[rev-vdW-DF2] surface reaction Al(CH3CH(CH2)CH3)2(CH2CHCH2)* → Al(CH3CH(CH2)CH3)2* + CH2CHCH2* on NiAl(100) with Al termination (remark: this method puts whole depositions too far uphill): reaction energy for separately adsorbed reactants and products = -0.55 eV
[transition-state theory with Eckart tunneling on ωB97M-V//ωB97X-D3(BJ)] reaction of HfCl4 with CH3SH to form Hf(CH3S)Cl3 and HCl in the gas phase (remark: this method missed its lab check on rates): log10 of the fraction of collisions leading to reaction at 100 °C (high-pressure limit) = -13.4, log10 of the fraction of collisions leading to reaction at 200 °C (high-pressure limit) = -11.6, log10 of the fraction of collisions leading to reaction at 300 °C (high-pressure limit) = -10.3, log10 of the fraction of collisions leading to reaction at 400 °C (high-pressure limit) = -9.4
[LDA on r2SCAN+rVV10 geometries] unsupported 6-cation-layer (001) slab cleaved from ferroelectric o-ZrO2 (Pca21), polarization along c, 1×2 cell, OH⁻-capped positive face and H⁺-capped negative face with 2 of each per cell, 1 La replacing Zr and 1 F replacing O per 53 Å² cell, dopants in the outermost cation layer of the OH⁻-capped face (remark: the same calculation in r2SCAN+rVV10 missed its lab check; includes a rearrangement of a face with the dopants in the middle): segregation energy relative to the film center (negative if favorable) = -0.950 eV per La
[HSE] alpha-quartz GeO2 (space group No. 152), P–N defect pair (P_Ge–N_O), lowest-energy configuration for each charge state (remark: the pair may not be bound; not checked against measurements): charge-state transition level (+1/0) referenced to the VBM = 2.01 eV, pressure derivative of the (+1/0) level position above the valence-band maximum = 6 meV/GPa, pressure coefficient of the (+1/0) transition level relative to the conduction band, as depth below the CBM = 50 meV/GPa
[HSE] θ-Al2O3, Mg–Ga defect pair (Mg_Al–Ga_Al), charge 0, spin 1/2, on the Al site with 4 O at a mean 1.77 Å and the Al site with 6 O at a mean 1.93 Å, about C1 symmetry, nucleus: Al with 6 O at 1.87 to 1.97 Å, 1.97 Å from the atom with the most spin (remark: HSE06, which gave the structure, may spread the hole too far; the isotropic part lacks core polarization): ²⁷Al principal hyperfine constant A_ii (smallest in magnitude) = -13.0 MHz, principal ²⁷Al hyperfine coupling of second-largest magnitude = -16.1 MHz, principal ²⁷Al hyperfine coupling of largest magnitude = -16.2 MHz
[HSE] CdTe, W substitutional on Cd, lowest-energy configuration for each charge state (remark: not checked against measurements): hydrostatic strain-induced shift in formation energy for charge state q = 0 at ΔV/V = -1.5% = -25 meV, hydrostatic strain-induced shift in formation energy for charge state q = 0 at ΔV/V = +1.5% = 24 meV, formation energy shift for q = 0 under -2% in-plane biaxial strain on (001), energetically preferred orientation = -86 meV, formation energy shift for q = 0 under +2% in-plane biaxial strain on (001), energetically preferred orientation = -90 meV, E_form(ε = -1%) − E_form(ε = 0), uniaxial σ ∥ [110], q = 0, lowest-energy orientation = -22 meV, E_form(ε = +1%) − E_form(ε = 0), uniaxial σ ∥ [110], q = 0, lowest-energy orientation = -22 meV
[RPBE] Ru (space group No. 225), [210] tensile deformation with full transverse and shear relaxation (remark: the same calculation in r2SCAN missed its lab check; in r2SCAN an instability sets in before the peak): ideal tensile strength σ_ideal at the first Cauchy stress maximum = 36.6 GPa
[r2SCAN-D4//ωB97X-D3(BJ)] the gas-phase reaction Ru(EtCp)(dmpd) + Si(NH2)4 → Ru(dmpd)(NH2) + Si(NH2)3(cyclo[C(CH2CH3)CHCHCHCH]), second reactant: a molecular model of an amino group; surface modeled: silicon nitride; dmpd: 2,4-dimethylpentadienyl (remark: not checked against measurements): enthalpy change of the reaction at 298 K = 287.4 kJ mol⁻¹
[RPBE] isolated Al adatom on Cu(110) under 1.5% biaxial tensile strain (remark: not checked against measurements): E_d (hopping, easiest direction) = 0.191 eV, surface migration energy by the hopping mechanism, second easiest direction = 0.971 eV, adatom–substrate atom exchange barrier = 0.174 eV
[r²SCAN] amorphous GaZnO_x (Ga/Zn = 5/1), O atom (bonded to 3 Ga; 2.83 Å from the defect) at interstitial H (charge +1; as a hydroxyl; nearest metals Ga at 2.3 Å, Ga at 2.4 Å, Ga at 2.6 Å, Zn at 2.6 Å and Ga at 3.1 Å) (remark: not checked against measurements; a learned potential made the glass; without the cell's charged background, about 0.2 eV higher per unit of positive charge; with the core hole its sign may differ): initial-state O 1s core-level binding energy shift relative to the O average in the defect-free film = 0.85 eV, initial-state O 1s core-level shift (CLS) from the same atom's binding energy in the pristine structure = 0.05 eV
[G0W0@ωB97X-D3(BJ)//ωB97X-D3(BJ)] gaseous TaCl4(hfac), name: tetrachloro(hexafluoroacetylacetonato)tantalum (remark: not checked against measurements): IE of occupied level 31, numbered from the top with degenerate levels merged = 26.5 eV, IE of occupied level 32, numbered from the top with degenerate levels merged = 33.9 eV, IE of occupied level 33, numbered from the top with degenerate levels merged = 38.9 eV
[r²SCAN] In-Ga-Zn oxide (amorphous, 2:1:3 metal atomic ratio), O atom (bonded to 2 In and 2 Zn; 3.82 Å from the defect) at interstitial H (charge -1; as a hydroxyl; nearest metals Zn at 2.5 Å, In at 2.5 Å, Zn at 2.5 Å, Zn at 2.6 Å and In at 2.7 Å) (remark: such values missed their lab check; a learned potential made the glass; it may ionize in a larger cell; metals trap two of the electrons, and in HSE06 such forms are almost never as stable as charge +1): C_Q (e²qQ/h) of ¹⁷O = 1.35 MHz, η_Q = 0.88
[r2SCAN+rVV10] 3-atom Fe cluster on the clean buckled-dimer Si(100)-p(2×2) surface, unreacted on the surface (remark: this method missed its lab check; may include a change of the surface itself; an atom lies within the surface; the two forms lie at unlike depths, so it's no preference of shape; rests on an intact structure that is metastable against reacting with the surface; the flat form isn't level): energy of the heaped or upright form relative to the flat-lying form = 0.51 eV
[r2SCAN+rVV10//rev-vdW-DF2] *MoOCl4 → *MoOCl3 + *Cl on CH3*-precovered Mo(321), 7.2 CH3* nm⁻², supercell area of 1.11 nm² (remark: the same calculation in rev-vdW-DF2 missed its lab check on clean surfaces' barriers; the saddle has no imaginary mode on a rigid slab; the layer rearranges into a higher form than its reference, and a lower one may exist; the search may have missed a lower arrangement of the layer; any barrier to entering the layer is left out): transition-state energy referenced to the vapour-phase reactant = -3.50 eV
[rev-vdW-DF2//r2SCAN+rVV10] Ag(111) slab, initially bare, with O surface coverage of 1.2 atoms per square nanometre, reaction O(g) → O(surface), 0.86 nm² supercell (remark: r2SCAN+rVV10 missed its lab check): average reaction energy from zero to this coverage = -3.59 eV
[HISS] interstitial H near the HfO2/Ge(001) interface, 0.2 Å into the amorphous HfO2 from interface 1, the upper (001) face of Ge against HfO2, bonded to 1 O at charge +1, bonded to 1 O at charge -1, Fermi level at the VBM of Ge, against H2 molecules (remark: one site in one model; includes a wider rearrangement of the stack; not converged with the cell's size; not checked against measurements): defect formation energy in charge state +1 = -1.46 eV